Computed values

| crystal | case | functional | remark | result |
|---|---|---|---|---|
| AlHF_ads → AlH_ads + F_ads on aluminum-terminated Al3Ta(110) | - | harmonic transition-state theory on r²SCAN+rVV10//rev-vdW-DF2 | the same calculation in rev-vdW-DF2 missed its lab check on barriers | log10 of the forward rate constant in s⁻¹ (200 °C) 5.0; log10 of the forward rate constant in s⁻¹ (300 °C) 6.5; log10 of the forward rate constant in s⁻¹ (400 °C) 7.5; log10 of the backward rate constant in s⁻¹ (300 °C, per site at unit coverages) 13.1 |
| ligand-dissociation step Ru(cyclo[CCHCHCHCH])* ⟶ Ru* + cyclo[CCHCHCHCH]* at the Ru(10-15) surface | - | harmonic transition-state theory on optB88-vdW//rev-vdW-DF2 | the same calculation in rev-vdW-DF2 missed its lab check on barriers | log10 of the forward rate constant in s⁻¹ (200 °C) 3.5; log10 of the forward rate constant in s⁻¹ (300 °C) 5.1; log10 of the forward rate constant in s⁻¹ (400 °C) 6.3; log10 of the backward rate constant in s⁻¹ (300 °C, per site at unit coverages) 4.9 |
| CH3CH* → CH2CH* + H* step on ruthenium/silicon-terminated CsCl-type RuSi(110) | - | harmonic transition-state theory on RPBE//rev-vdW-DF2 | - | log10 of the forward rate constant in s⁻¹ (200 °C) 7.8; log10 of the forward rate constant in s⁻¹ (300 °C) 8.7; log10 of the forward rate constant in s⁻¹ (400 °C) 9.3; log10 of the backward rate constant in s⁻¹ (300 °C, per site at unit coverages) 8.1 |
| Al(CH3)3* → Al(CH3)2* + CH3* on Rh(111) precovered with 6.0 Cl atoms/nm² | in-plane cell area 1.01 nm² | harmonic transition-state theory on rev-vdW-DF2 | this method missed its lab check on clean surfaces' barriers; the layer rearranges into a higher form than its reference, and a lower one may exist; may be too fast, as any rise to the separated fragments isn't counted | log10 of the forward rate constant in s⁻¹ (200 °C) 12.1; log10 of the forward rate constant in s⁻¹ (300 °C) 12.2; log10 of the forward rate constant in s⁻¹ (400 °C) 12.3; log10 of the reaction probability per collision from the gas (300 °C, if the layer doesn't block it) 0.0 |
| the reaction Mo(cyclo[CCHCHCHCH])(CH2CHCH2)(CO)2* → Mo(CH2CHCH2)(CO)2* + cyclo[CCHCHCHCH]* on Mo(321) | - | harmonic transition-state theory on r²SCAN+rVV10//rev-vdW-DF2 | the same calculation in rev-vdW-DF2 missed its lab check on barriers; the saddle has no imaginary mode on a rigid slab | log10 of the forward rate constant in s⁻¹ (200 °C) 3.2; log10 of the forward rate constant in s⁻¹ (300 °C) 4.9; log10 of the forward rate constant in s⁻¹ (400 °C) 6.1; log10 of the backward rate constant in s⁻¹ (300 °C, per site at unit coverages) -2.4 |
| CHOH_ads → HCO_ads + H_ads on aluminum-terminated Al3Ti(110) | - | harmonic transition-state theory on r²SCAN+rVV10//rev-vdW-DF2 | the same calculation in rev-vdW-DF2 missed its lab check on barriers | log10 of the forward rate constant in s⁻¹ (200 °C) 7.4; log10 of the forward rate constant in s⁻¹ (300 °C) 8.3; log10 of the forward rate constant in s⁻¹ (400 °C) 8.9; log10 of the backward rate constant in s⁻¹ (300 °C, per site at unit coverages) 2.2 |
| reaction Rh(acac)3* + H* → Rh(acac)2* + Hacac* on Si-terminated MnP-type RhSi(011) (axes b < a < c) | Hacac: acetylacetone (enol), acac: acetylacetonate | harmonic transition-state theory on optB88-vdW//rev-vdW-DF2 | the same calculation in rev-vdW-DF2 missed its lab check on barriers; the path may rise further; only an estimate, as no saddle converged | log10 of the forward rate constant in s⁻¹ (200 °C, per site at unit coverages) 4.7; log10 of the forward rate constant in s⁻¹ (300 °C, per site at unit coverages) 6.4; log10 of the forward rate constant in s⁻¹ (400 °C, per site at unit coverages) 7.6; log10 of the backward rate constant in s⁻¹ (300 °C, per site at unit coverages) -19.8 |
| the reaction C2H2* → CHC* + H* on Si-terminated tetragonal WSi2(112) | - | harmonic transition-state theory on optB88-vdW//rev-vdW-DF2 | the same calculation in rev-vdW-DF2 missed its lab check on barriers | log10 of the forward rate constant in s⁻¹ (200 °C) 4.8; log10 of the forward rate constant in s⁻¹ (300 °C) 6.3; log10 of the forward rate constant in s⁻¹ (400 °C) 7.4; log10 of the backward rate constant in s⁻¹ (300 °C, per site at unit coverages) 1.9; log10 of the reaction probability per collision from the gas (300 °C) 0.0 |
| HCN_ads → CN_ads + H_ads on silicon-terminated Mo5Si3(110) | - | harmonic transition-state theory on RPBE//rev-vdW-DF2 | a much lower path may exist | log10 of the forward rate constant in s⁻¹ (200 °C) 5.4; log10 of the forward rate constant in s⁻¹ (300 °C) 6.8; log10 of the forward rate constant in s⁻¹ (400 °C) 7.9; log10 of the backward rate constant in s⁻¹ (300 °C, per site at unit coverages) 2.4; log10 of the reaction probability per collision from the gas (300 °C) -2.9 |
| reaction CoO(iPr-amd)* → Co(iPr-amd)* + O* on Co(0001) | iPr-amd: N,N'-diisopropylacetamidinate | harmonic transition-state theory on r²SCAN+rVV10//rev-vdW-DF2 | the same calculation in rev-vdW-DF2 missed its lab check on barriers; the saddle has no imaginary mode on a rigid slab; its magnetic state may differ from rev-vdW-DF2's; the barrier may be far too high, as the path may not begin at the reactant's lowest pose | log10 of the forward rate constant in s⁻¹ (200 °C) 0.1; log10 of the forward rate constant in s⁻¹ (300 °C) 2.3; log10 of the forward rate constant in s⁻¹ (400 °C) 3.8; log10 of the backward rate constant in s⁻¹ (300 °C, per site at unit coverages) 6.8 |
| the reaction CH3CH(C)CH3* → CH3C(C)CH3* + H* on Al/Co-terminated CoAl(110) | - | harmonic transition-state theory on RPBE//rev-vdW-DF2 | - | log10 of the forward rate constant in s⁻¹ (200 °C) 5.9; log10 of the forward rate constant in s⁻¹ (300 °C) 7.2; log10 of the forward rate constant in s⁻¹ (400 °C) 8.1; log10 of the backward rate constant in s⁻¹ (300 °C, per site at unit coverages) 4.9 |
| cyclo[C(CH2CH3)(SiI2)CHCHCHCH]* decomposition to adsorbed ethylcyclopentadienyl and SiI2* over Si-terminated CoSi2(111) | - | harmonic transition-state theory on optB88-vdW//rev-vdW-DF2 | the same calculation in rev-vdW-DF2 missed its lab check on barriers | log10 of the forward rate constant in s⁻¹ (200 °C) 6.1; log10 of the forward rate constant in s⁻¹ (300 °C) 7.3; log10 of the forward rate constant in s⁻¹ (400 °C) 8.1; log10 of the backward rate constant in s⁻¹ (300 °C, per site at unit coverages) 4.0 |
| the reaction CH2NH2* → CHNH2* + H* on Al/Sc-terminated Al3Sc(111) | - | harmonic transition-state theory on rev-vdW-DF2 | this method missed its lab check on barriers | log10 of the forward rate constant in s⁻¹ (200 °C) 2.5; log10 of the forward rate constant in s⁻¹ (300 °C) 4.3; log10 of the forward rate constant in s⁻¹ (400 °C) 5.6; log10 of the backward rate constant in s⁻¹ (300 °C, per site at unit coverages) 1.7 |
| conversion of Al(CH3CH(CH2)CH3)3* and NiCl2* into Al(CH3CH(CH2)CH3)3Cl* and NiCl* on aluminum/nickel-terminated NiAl(110) | - | harmonic transition-state theory on r²SCAN+rVV10//rev-vdW-DF2 | the same calculation in rev-vdW-DF2 missed its lab check on barriers; DFT didn't follow the whole path | log10 of the forward rate constant in s⁻¹ (200 °C, per site at unit coverages) 4.8; log10 of the forward rate constant in s⁻¹ (300 °C, per site at unit coverages) 6.2; log10 of the forward rate constant in s⁻¹ (400 °C, per site at unit coverages) 7.2; log10 of the backward rate constant in s⁻¹ (300 °C, per site at unit coverages) 9.7 |
| CH3CH2CH2_ads → CH3CH2CH_ads + H_ads on aluminum-terminated RuAl(100) | - | harmonic transition-state theory on optB88-vdW//rev-vdW-DF2 | the same calculation in rev-vdW-DF2 missed its lab check on barriers | log10 of the forward rate constant in s⁻¹ (200 °C) -6.0; log10 of the forward rate constant in s⁻¹ (300 °C) -2.7; log10 of the forward rate constant in s⁻¹ (400 °C) -0.4; log10 of the backward rate constant in s⁻¹ (300 °C, per site at unit coverages) 2.9 |
| surface reaction H2O* + Cl* → HCl* + OH* on the Si-terminated NiSi2(111) surface | - | harmonic transition-state theory on rev-vdW-DF2 | this method missed its lab check on barriers; a lower minimum lies just before the saddle | log10 of the forward rate constant in s⁻¹ (200 °C, per site at unit coverages) 11.4; log10 of the forward rate constant in s⁻¹ (300 °C, per site at unit coverages) 11.4; log10 of the forward rate constant in s⁻¹ (400 °C, per site at unit coverages) 11.4 |
| the reaction SiClI2* → SiI2* + Cl* on Si-terminated IrSi(011) (axes b < a < c) | - | harmonic transition-state theory on RPBE//rev-vdW-DF2 | the saddle has no imaginary mode on a rigid slab | log10 of the forward rate constant in s⁻¹ (200 °C) 10.6; log10 of the forward rate constant in s⁻¹ (300 °C) 10.9; log10 of the forward rate constant in s⁻¹ (400 °C) 11.2; log10 of the backward rate constant in s⁻¹ (300 °C, per site at unit coverages) 4.6 |
| the reaction CCH2CH2CCCHCHC* → CCH2CH2C* + CCHCHC* on Ir(111) | - | harmonic transition-state theory on optB88-vdW//rev-vdW-DF2 | the same calculation in rev-vdW-DF2 missed its lab check on barriers | log10 of the forward rate constant in s⁻¹ (200 °C) -3.1; log10 of the forward rate constant in s⁻¹ (300 °C) -0.3; log10 of the forward rate constant in s⁻¹ (400 °C) 1.8; log10 of the backward rate constant in s⁻¹ (300 °C, per site at unit coverages) -2.2 |
| dissociation step NO(a) → N(a) + O(a) on TiAl(110) (γ phase, Al termination) | - | harmonic transition-state theory on optB88-vdW//rev-vdW-DF2 | the same calculation in rev-vdW-DF2 missed its lab check on barriers; no saddle was found on the path | log10 of the forward rate constant in s⁻¹ (200 °C) 13.0; log10 of the forward rate constant in s⁻¹ (300 °C) 13.1; log10 of the forward rate constant in s⁻¹ (400 °C) 13.1; log10 of the backward rate constant in s⁻¹ (300 °C, per site at unit coverages) -20.2 |
| breakdown of SiHCH2CHCH2 already adsorbed on Co/Si-terminated CoSi(100) into CH2CHCH2* and SiH* | - | harmonic transition-state theory on optB88-vdW//rev-vdW-DF2 | the same calculation in rev-vdW-DF2 missed its lab check on barriers | log10 of the forward rate constant in s⁻¹ (200 °C) 2.0; log10 of the forward rate constant in s⁻¹ (300 °C) 3.9; log10 of the forward rate constant in s⁻¹ (400 °C) 5.2; log10 of the backward rate constant in s⁻¹ (300 °C, per site at unit coverages) 5.6 |
| fluorine transfer from adsorbed SiCl2F to the Si-terminated (10-11) surface of hexagonal MoSi2 to form adsorbed SiCl2 | - | harmonic transition-state theory on r²SCAN+rVV10//rev-vdW-DF2 | the same calculation in rev-vdW-DF2 missed its lab check on barriers | log10 of the forward rate constant in s⁻¹ (200 °C) 12.1; log10 of the forward rate constant in s⁻¹ (300 °C) 12.1; log10 of the forward rate constant in s⁻¹ (400 °C) 12.2; log10 of the backward rate constant in s⁻¹ (300 °C, per site at unit coverages) 9.7 |
| CH3NH* decomposition to CH3* and NH* over the Si-terminated (210) facet of TiSi (lattice parameters ordered b < c < a) | - | harmonic transition-state theory on optB88-vdW//rev-vdW-DF2 | the same calculation in rev-vdW-DF2 missed its lab check on barriers | log10 of the forward rate constant in s⁻¹ (200 °C) 0.1; log10 of the forward rate constant in s⁻¹ (300 °C) 2.4; log10 of the forward rate constant in s⁻¹ (400 °C) 4.1; log10 of the backward rate constant in s⁻¹ (300 °C, per site at unit coverages) -4.1 |
| CH2C* → CHC* + H* on the Si-terminated C54-TiSi2(111) surface | - | harmonic transition-state theory on rev-vdW-DF2 | this method missed its lab check on barriers | log10 of the forward rate constant in s⁻¹ (200 °C) 3.2; log10 of the forward rate constant in s⁻¹ (300 °C) 4.9; log10 of the forward rate constant in s⁻¹ (400 °C) 6.1; log10 of the backward rate constant in s⁻¹ (300 °C, per site at unit coverages) 6.4 |
| hfac* + H2O* → Hhfac* + OH* on Cu(111) | Hhfac: hexafluoroacetylacetone (enol), hfac: hexafluoroacetylacetonate | harmonic transition-state theory on r²SCAN+rVV10//rev-vdW-DF2 | the same calculation in rev-vdW-DF2 missed its lab check on barriers; a lower minimum lies just before the saddle | log10 of the forward rate constant in s⁻¹ (200 °C, per site at unit coverages) 8.4; log10 of the forward rate constant in s⁻¹ (300 °C, per site at unit coverages) 8.8; log10 of the forward rate constant in s⁻¹ (400 °C, per site at unit coverages) 9.0 |
| CH3CH(ads) → CH2CH(ads) + H(ads) on NiSi(010) (Ni/Si termination, b < a < c) | - | harmonic transition-state theory on RPBE//rev-vdW-DF2 | the barrier may be too low, as DFT didn't follow the whole path | log10 of the forward rate constant in s⁻¹ (200 °C) 0.1; log10 of the forward rate constant in s⁻¹ (300 °C) 2.2; log10 of the forward rate constant in s⁻¹ (400 °C) 3.7; log10 of the backward rate constant in s⁻¹ (300 °C, per site at unit coverages) 4.5 |
| the reaction MoCl5* → MoCl4* + Cl* on Si-terminated Mo3Si(110) precovered with 5.2 I per nm² | 1.35 nm² cell | harmonic transition-state theory on RPBE//rev-vdW-DF2 | an adsorbed state may be short-lived; may be too fast, as any rise to the separated fragments isn't counted | log10 of the forward rate constant in s⁻¹ (200 °C) 12.0; log10 of the forward rate constant in s⁻¹ (300 °C) 12.2; log10 of the forward rate constant in s⁻¹ (400 °C) 12.3 |
| surface reaction chain-C6(ads) → CCCC(ads) + C2(ads) on the Si-terminated (10-12) surface of TaSi2 | chain-C6: a chain of bare carbon atoms | harmonic transition-state theory on rev-vdW-DF2 | this method missed its lab check on barriers | log10 of the forward rate constant in s⁻¹ (200 °C) -0.2; log10 of the forward rate constant in s⁻¹ (300 °C) 2.2; log10 of the forward rate constant in s⁻¹ (400 °C) 4.0; log10 of the backward rate constant in s⁻¹ (300 °C, per site at unit coverages) 2.5 |
| elementary step WOF4* + * → WOF3* + F* on W(110) | - | harmonic transition-state theory on rev-vdW-DF2 | this method missed its lab check on barriers | log10 of the forward rate constant in s⁻¹ (200 °C) 11.4; log10 of the forward rate constant in s⁻¹ (300 °C) 11.7; log10 of the forward rate constant in s⁻¹ (400 °C) 11.9; log10 of the backward rate constant in s⁻¹ (300 °C, per site at unit coverages) 4.7; log10 of the reaction probability per collision from the gas (300 °C) 0.0 |
| the reaction Ti(NH2)Cl4* → Ti(NH2)Cl3* + Cl* on N/Ti-terminated TiN(100) | - | harmonic transition-state theory on optB88-vdW//rev-vdW-DF2 | the same calculation in rev-vdW-DF2 missed its lab check on barriers | log10 of the forward rate constant in s⁻¹ (200 °C) 5.5; log10 of the forward rate constant in s⁻¹ (300 °C) 6.8; log10 of the forward rate constant in s⁻¹ (400 °C) 7.7; log10 of the backward rate constant in s⁻¹ (300 °C, per site at unit coverages) 0.1 |